crystal; space group; case; method; mean electron mass [electron masses]
Pt2SSe2Te; P21; sheet, 2 layers; r²SCAN+rVV10; 0.65